First-principles data

the gas-phase reaction AlCl2(OiPr) → AlHCl2 + Me2CO by PBE0-D3(BJ) => imaginary frequency of the transition state (absolute value) 366 cm⁻¹, r‡(C···H), breaking 1.954 Å, r‡(Al···O), breaking 1.845 Å, d_TS(Al-H), forming bond 1.643 Å
gas-phase reaction GeMe3(iPr) → GeHMe3 + propene by PBE0-D3(BJ) => imaginary frequency of the transition state (absolute value) 964 cm⁻¹, r‡(C···H), breaking 1.645 Å, r‡(Ge···C), breaking 2.409 Å, d_TS(Ge-H), forming bond 1.776 Å
the gas-phase reaction Pd(dmap)2 + H2O → Pd(OH)(dmap) + Hdmap, dmap: 1-dimethylamino-2-propoxo by PBE0-D3(BJ) => imaginary frequency of the transition state (absolute value) 608 cm⁻¹, r‡(O···H), breaking 1.241 Å, r‡(Pd···O), breaking 2.420 Å, d_TS(O-H), forming bond 1.162 Å, d_TS(Pd-O), forming bond 2.391 Å
gas-phase reaction AlH3(NEtMe2) + HF → AlH2F(NEtMe2) + H2 by PBE0-D3(BJ) => imaginary frequency of the transition state (absolute value) 577 cm⁻¹, r‡(F···H), breaking 1.101 Å, r‡(Al···H), breaking 1.770 Å, d(H-H) of the forming bond in the transition state 1.087 Å, d_TS(Al-F), forming bond 2.021 Å
gas-phase reaction GeH3(tBu) → GeH4 + Me2C=CH2 by PBE0-D3(BJ) => imaginary frequency of the transition state (absolute value) 1106 cm⁻¹, r‡(C···H), breaking 1.704 Å, r‡(Ge···C), breaking 2.306 Å, d_TS(Ge-H), forming bond 1.763 Å
gas-phase reaction GeH3(NCO) → GeH2 + HNCO by PBE0-D3(BJ) => imaginary frequency of the transition state (absolute value) 1343 cm⁻¹, r‡(Ge···H), breaking 1.643 Å, r‡(Ge···N), breaking 2.122 Å, d_TS(N-H), forming bond 1.363 Å
gas-phase reaction P(nPr)3 → PH(nPr)2 + propene by PBE0-D3(BJ) => imaginary frequency of the transition state (absolute value) 1232 cm⁻¹, r‡(C···H), breaking 1.646 Å, r‡(P···C), breaking 2.169 Å, d_TS(P-H), forming bond 1.561 Å
gas-phase reaction Sn(hmds)2 + NH3 → Sn(NH2)(hmds) + SiMe3(NHSiMe3), hmds: bis(trimethylsilyl)amido by PBE0-D3(BJ) => imaginary frequency of the transition state (absolute value) 1295 cm⁻¹, r‡(N···H), breaking 1.304 Å, r‡(Sn···N), breaking 2.411 Å, d_TS(N-H), forming bond 1.291 Å, d_TS(Sn-N), forming bond 2.222 Å
gas-phase reaction Ru(Me-amd)3 + H2O → Ru(OH)(Me-amd)2 + HMe-amd, Me-amd: N,N'-dimethylacetamidinato by PBE0-D3(BJ) => imaginary frequency of the transition state (absolute value) 161 cm⁻¹, r‡(O···H), breaking 0.993 Å, r‡(Ru···N), breaking 2.654 Å, d_TS(N-H), forming bond 1.731 Å, d_TS(Ru-O), forming bond 2.630 Å
gas-phase reaction SeCl2 + NH3 → SeCl(NH2) + HCl by PBE0-D3(BJ) => imaginary frequency of the transition state (absolute value) 692 cm⁻¹, r‡(N···H), breaking 1.305 Å, r‡(Se···Cl), breaking 2.936 Å, d_TS(Cl-H), forming bond 1.524 Å, d_TS(Se-N), forming bond 1.881 Å
the gas-phase reaction CoCl2 + SiH4 → CoHCl + SiH3Cl by PBE0-D3(BJ) => imaginary frequency of the transition state (absolute value) 184 cm⁻¹, r‡(Si···H), breaking 1.724 Å, r‡(Co···Cl), breaking 2.246 Å, d_TS(Co-H), forming bond 1.653 Å, d_TS(Cl-Si), forming bond 2.373 Å
gas-phase reaction SiH3Me + H2O → SiH3(OH) + CH4 by PBE0-D3(BJ) => imaginary frequency of the transition state (absolute value) 1331 cm⁻¹, r‡(O···H), breaking 1.175 Å, r‡(Si···C), breaking 2.205 Å, d_TS(C-H), forming bond 1.424 Å, d_TS(Si-O), forming bond 1.892 Å
gas-phase reaction MoBr5 + SiH4 → MoHBr4 + SiH3Br by PBE0-D3(BJ) => imaginary frequency of the transition state (absolute value) 143 cm⁻¹, r‡(Si···H), breaking 1.661 Å, r‡(Mo···Br), breaking 2.660 Å, d_TS(Mo-H), forming bond 1.769 Å, d_TS(Br-Si), forming bond 2.619 Å
gas-phase reaction SiH2(NHtBu)2 + NH3 → SiH(NH2)(NHtBu)2 + H2 by PBE0-D3(BJ) => imaginary frequency of the transition state (absolute value) 1329 cm⁻¹, r‡(N···H), breaking 1.230 Å, r‡(Si···H), breaking 1.912 Å, d(H-H) of the forming bond in the transition state 1.121 Å, d_TS(Si-N), forming bond 1.866 Å
gas-phase reaction Rh(thd)3 + H2 → RhH(thd)2 + Hthd, thd: 2,2,6,6-tetramethyl-3,5-heptanedionato by PBE0-D3(BJ) => imaginary frequency of the transition state (absolute value) 361 cm⁻¹, internuclear distance of the partially broken H-H bond in the activated complex 0.761 Å, r‡(Rh···O), breaking 2.788 Å, d_TS(O-H), forming bond 1.876 Å, d_TS(Rh-H), forming bond 2.193 Å
gas-phase reaction AlHF2 → AlF + HF by PBE0-D3(BJ) => imaginary frequency of the transition state (magnitude) 1338 cm⁻¹, d(Al–F) at the transition state for the bond being cleaved 1.856 Å, d(Al–H) at the transition state for the bond being cleaved 1.715 Å, d_TS(F-H), forming bond 1.234 Å
gas-phase reaction P(NMe2)3 + H2O → P(NMe2)2(OH) + HNMe2 by PBE0-D3(BJ) => imaginary frequency of the transition state (absolute value) 213 cm⁻¹, r‡(O···H), breaking 1.557 Å, r‡(P···N), breaking 1.933 Å, d_TS(N-H), forming bond 1.067 Å, d_TS(P-O), forming bond 2.170 Å
gas-phase reaction Se(NEt2)2 → Se(NHEt)(NEt2) + C2H4 by PBE0-D3(BJ) => imaginary frequency of the transition state (absolute value) 1064 cm⁻¹, r‡(C···H), breaking 1.716 Å, r‡(N···C), breaking 1.543 Å, d_TS(N-H), forming bond 1.145 Å
the gas-phase reaction SbMe3 + HF → SbMe2F + CH4 by PBE0-D3(BJ) => imaginary frequency of the transition state (absolute value) 1013 cm⁻¹, r‡(F···H), breaking 1.259 Å, r‡(Sb···C), breaking 2.507 Å, d_TS(C-H), forming bond 1.294 Å, d_TS(Sb-F), forming bond 2.319 Å
the gas-phase reaction GaMe2(O2CH) → GaHMe2 + CO2 by PBE0-D3(BJ) => imaginary frequency of the transition state (absolute value) 514 cm⁻¹, r‡(C···H), breaking 1.632 Å, r‡(Ga···O), breaking 2.184 Å, d_TS(Ga-H), forming bond 1.677 Å
gas-phase reaction SiH3(SH) → SiH2 + H2S by PBE0-D3(BJ) => imaginary frequency of the transition state (absolute value) 704 cm⁻¹, r‡(Si···H), breaking 1.707 Å, r‡(Si···S), breaking 2.498 Å, d_TS(S-H), forming bond 1.548 Å
gas-phase reaction Si(OH)(OtBu)3 → Si(OH)2(OtBu)2 + Me2C=CH2 by PBE0-D3(BJ) => imaginary frequency of the transition state (absolute value) 1356 cm⁻¹, r‡(C···H), breaking 1.243 Å, r‡(O···C), breaking 2.221 Å, d_TS(O-H), forming bond 1.434 Å
gas-phase reaction Y(NMe2)3 → YH(NMe2)2 + MeN=CH2 by PBE0-D3(BJ) => imaginary frequency of the transition state (absolute value) 184 cm⁻¹, r‡(C···H), breaking 2.229 Å, r‡(Y···N), breaking 2.404 Å, d_TS(Y-H), forming bond 2.082 Å
gas-phase reaction TiCp(OMe)3 + H2 → TiH(OMe)3 + CpH by PBE0-D3(BJ) => imaginary frequency of the transition state (absolute value) 998 cm⁻¹, internuclear distance of the partially broken H-H bond in the activated complex 1.146 Å, r‡(Ti···C), breaking 3.123 Å, d_TS(C-H), forming bond 1.320 Å, d_TS(Ti-H), forming bond 1.802 Å